First-principles data

Compound, Symmetry, System, Functional, Remark, Result
Ru(acac)3 → Ru(CH3C(O)CHC(CH2)O)(acac)2 + H (reactant and products adsorbed on Ru(0001)), -, acac: acetylacetonate, RPBE//rev-vdW-DF2, -, "apparent activation barrier, referenced to the gas-phase reactant 1.29 eV"
splitting of chemisorbed SiBr3 into adsorbed SiBr2 and a bromine adatom on Si-terminated Mo3Si(110), -, -, rev-vdW-DF2, this method missed its lab check, "E_TS − E_IS, with the adsorbed reactant as initial state 0.19 eV"
beta-MoSi2, P6222, interstitial Fe, r2SCAN with HSE06 band edges, a lower state may be missing; a further charge may be stable; this method missed its lab check, maximum stable charge state 0.00 e; lowest stable defect charge state -2 e
amorphous indium zinc oxide with an atomic In:Zn ratio of 1:2, -, "Zn atom (bonded to 4 O at 1.92 to 2.03 Å), quenched, defect-free, sample ID 2", LAK on r2SCAN geometries, "such values missed their lab check; a learned potential made the glass; the sign means little, as η is near 1", ⁶⁷Zn NMR quadrupolar coupling parameter C_Q 13.0 MHz
an isolated pair of neutral S and K atoms, -, "lowest electronic state found, spin-unrestricted", scalar-relativistic r2SCAN, -, ⟨S²⟩ at 1 Å 0.75; ⟨S²⟩ at 1.1 Å 0.75; ⟨S²⟩ at 1.2 Å 0.75; ⟨S²⟩ at 1.3 Å 0.75; ⟨S²⟩ at 1.4 Å 0.75; ⟨S²⟩ at 1.5 Å 0.75
amorphous HfO2 on amorphous Al2O3, -, Hf atom (bonded to 6 O at 1.92 to 2.23 Å; 3.0 Å from the defect's centre; 5.9 Å into the amorphous HfO2 from the interface) at interstitial H (charge +1; 4.7 Å into the amorphous HfO2 from the interface) in a stack, HSE06 ΔSCF, atoms' shifts narrowly missed their lab check; one small model of the interface; the frozen core made Hf's shifts 21% too large in test molecules, Hf 4f binding energy shift with respect to the same atom without the defect 0.16 eV
interstitial O in a stack of orthorhombic Hf0.5Zr0.5O2 between TiN(111) electrodes, -, "1.4 Å from the outermost electrode layer at interface 1, areal density 6.3×10¹³ cm⁻²", HSE06, one site in one model; run without spin, change in the electrode's Bader electron count caused by the defect -0.79; net Bader charge of the O atom -1.48 e
low-density amorphous structure of InGaZnO4 at 5.24 grams per cubic centimetre, -, "O atom (bonded to 1 Ga and 2 Zn; to 1 In, 1 Ga and 1 Zn without the defect; 3.25 Å from the defect) at interstitial H (charge +1; as a hydroxyl; nearest metals Zn at 2.6 Å, Zn at 2.6 Å, In at 2.8 Å, In at 2.9 Å and Ga at 3.2 Å)", r2SCAN, "not checked against measurements; a learned potential made the glass; without the cell's charged background, about 0.2 eV higher per unit of positive charge; with the core hole its sign may differ", initial-state ΔBE(O 1s) vs. the O mean in the defect-free film -0.14 eV; initial-state ΔBE(O 1s) vs. the same atom without the defect 0.35 eV
Si(001)-(2×1):H surface (termination intact outside the sites involved), -, "band of the bend of SiH bonded to three Si (2 modes per cell) at the reacting site after the step Si2H6(g) → Si2H5* + H* (at the two atoms of one dimer (bare Si and bare Si)), 2.4 nm² per periodic cell", PBEsol, the product may have lower forms, intensity-weighted band center in the harmonic approximation 586 cm⁻¹
HfZrO4, Pc, "Pt migration by the interstitial mechanism, an ordered alloy, path: the lowest for long-range travel along one line, charge 0", HSE06, not checked against measurements, E_m 0.81 eV
Nb3Ni2Si, Fd-3m, r2SCAN structure, HSE06, -, ρλ at constant λ 33.4 ×10⁻¹⁶ Ω m²
α-cristobalite SiO2(101) with 4.9 Cl per nm², -, "aniline adsorbed, 1.63 nm² cell, gas at 10 Pa", transition-state theory on optB88-vdW//r2SCAN+rVV10, not checked against measurements, "log10 θ_eq of the intact molecule at 250 °C, neglecting reactions -7.7"
amorphous Si:H at 10 at.% H concentration (cell composition H12Si108), -, "reaction Si-H + H2O → Si-OH + H2 of one molecule with one Si-H bond, averaged over 3 representative bonds", rev-vdW-DF2 on r2SCAN+rVV10 geometries, "barely checked against measurements; a learned potential made the glass; probably about 0.2 eV too low, to judge by coupled cluster on molecules", E_TS − E(lowest state of the molecule beside the bond) 1.12 eV
bixbyite In2O3, Ia-3, "W on In's site, on the 24d site with 6 O neighbours at a mean 2.19 Å, in the growth that favours it most, with chemical potentials relative to the elements of -0.2 eV for W and -0.02 eV for In", r2SCAN with HSE06 band edges + a polaron self-interaction correction, a lower state may be missing; not checked against measurements, ΔE_f(q = +2) with the Fermi energy at the VBM -5.70 eV
reaction MoCp2* + H* → Mo(Cp)* + CpH* on Mo(111), -, -, harmonic transition-state theory on optB88-vdW//rev-vdW-DF2, "the same calculation in rev-vdW-DF2 missed its lab check on barriers; the saddle is only one stage's, and another may be higher; DFT didn't follow the whole path", "lg(k_f/s⁻¹) at 200 °C, site-normalised, unit coverages -2.4; lg(k_f/s⁻¹) at 300 °C, site-normalised, unit coverages 0.3; lg(k_f/s⁻¹) at 400 °C, site-normalised, unit coverages 2.1; base-10 logarithm of the per-site reverse rate constant in s⁻¹ at 300 °C and unit coverages 0.8"
the reaction AlClF* → AlCl* + F* on Al/Ir-terminated IrAl(110), -, -, RPBE//rev-vdW-DF2, this method puts whole depositions too far uphill, ΔE_r (each adsorbed species calculated separately) 0.71 eV